Calculated properties

[DFT (PBEsol)] tetragonal InCo6ScN2 (P4/mmm), neutral missing Co atom (v_Co) (site 2 of 3), 40-atom host supercell: density of states within about 0.4 eV of the Fermi level = 0.779 states/eV per atom, spin polarisation near the Fermi level = -20.28 %, net spin moment of the cell = 18.46 μB, largest spin moment on one atom = 0.969 μB
[SCAN] HfZr3O8 (Amm2), N substituting for O (site 2 of 6), 12.5% N: net spin moment of the cell = 1 μB, largest spin moment on one atom = 0.559 μB
[DFT-LDA] Cu2GaAlO4 (C2/m), neutral Cu vacancy, under +2.4% of biaxial strain in the (10-10) plane, 32-atom cell, from the pure elements (remark: doubtful: it includes the strain energy of another functional's geometry): formation energy = 1.58 eV
[rSCAN] cubic yttrium trifluoride (YF3) (Pm-3m), In on the Y site (In_Y), substitution level 1/8 (remark: doubtful: it includes the strain energy of another functional's geometry): substitution energy = 6.57 eV
[DFT-LDA] trigonal AlCu2ScO4 (P-3m1): lattice constant a = 2.997 Å, lattice constant c = 11.26 Å, density = 4.985 g/cm³, mean distance to the nearest neighbour = 1.858 Å, shortest distance between two atoms = 1.802 Å
[DFT (PBEsol)] SnGeSe4 (I-4): lattice constant a = 5.811 Å, lattice constant c = 10.12 Å
[DFT (PBEsol)] hexagonal V2ScN2Br (P-6m2), neutral missing Br atom (Va_Br), supercell size: 24 atoms, reference: pure elements (remark: doubtful: a reported test of magnetic order or of stability may not show what is said of it): formation energy = 0.22 eV
[DFT (PBE)] orthorhombic MoWVSi6 (Fmm2) (remark: doubtful: it includes the strain energy of another functional's geometry): formation energy = -0.40 eV/atom
[DFT (PBEsol)] orthorhombic Ni2CoSi6 (Immm), As on the Si site (As_Si) (next to 2 Co and 2 Ni), substitution level 1/24: substitution energy = 1.14 eV
[DFT (r2SCAN)] magnesia (MgO), (001)-oriented surface, thickness t = 8.4 Å: mean distance to the nearest neighbour = 2.090 Å, distance between the film's outermost nuclei = 6.347 Å, shortest distance between two atoms = 2.082 Å
[DFT (PBEsol)] triclinic W5Ge4Si6 (P1), Zn on the Ge site (Zn_Ge) (site 4 of 4), substitution level 1/8: substitution energy = 0.40 eV
[RPBE] monoclinic Ge3SSeTe (Cm), (010)-oriented surface, thickness t = 4.0 Å (remark: doubtful: it includes the strain energy of another functional's geometry): surface energy = 0.04 J/m2
[PET-OMat-S (machine-learned potential)] rutile GeO2 (P42/mnm), (100) surface, 13.3 Å film: surface energy = 0.83 J/m2
[r²SCAN+rVV10] orthorhombic MnLaSi2 (Cmcm), (001)-oriented surface, thickness t = 10.0 Å: density of states within about 0.2 eV of the Fermi level = 0.439 states/eV per atom, spin polarisation near the Fermi level = -20.14 %, largest spin moment on one atom = 3.165 μB
[DFT (PBE)] YCI, sheet: work function = 4.37 eV
[HSE06@PBE] trigonal lanthanum lutetium oxide (LaLuO3) (P3m1), (11-20)-oriented surface, thickness t = 7.5 Å: calculated smallest direct gap = 4.647 eV [lab value: bulk LaLuO3 (perovskite, Pnma): optical gap = 5.6 eV]
[PBE+D3(BJ)] trigonal Sn3HfSe8 (P-3m1): lattice constant a = 7.630 Å, lattice constant c = 6.027 Å, density = 6.374 g/cm³, mean distance to the nearest neighbour = 2.700 Å, mean spacing of the layers = 6.027 Å
[HSE06@PBE] Ga2SeS (P-3m1), sheet, 2 layers: calculated smallest direct gap = 2.696 eV
[DFT-LDA] monoclinic BiSb5Te9 (Cm), free-standing 2D crystal, 1 monolayer: electron affinity = 4.58 eV
[revPBE] AuCuSn2 (R3), neutral Cu vacancy (site 2 of 3), 24-atom cell, from the pure elements (remark: doubtful: it includes the strain energy of another functional's geometry): formation energy = 0.21 eV
[hybrid DFT (HSE06)] trigonal Ga4Se3S (P3m1), neutral missing S atom (v_S), 32-atom host supercell (remark: doubtful): calculated widest gap near the Fermi level = 0.815 eV
[DFT-LDA] hexagonal WTa3N4 (P-6m2): density of states within about 0.4 eV of the Fermi level = 0.255 states/eV per atom
[DFT (PBEsol)] rhombohedral zinc silicon nitride (ZnSiN2) (R3m), C on the N site (C_N) (next to 1 Si), doped with 7.14% carbon, biaxially strained by -1.2% in the ordered crystal's own (0001) plane: lattice constant a = 3.022 Å, lattice constant c = 15.67 Å, mean distance from the doped site to its nearest neighbour = 1.728 Å, change in volume per atom = 0.647 %
[PET-MAD-S 1.6 (machine-learned potential)] orthorhombic MoWTa (Cmmm), (010)-oriented surface, thickness t = 13.5 Å: surface energy = 3.23 J/m2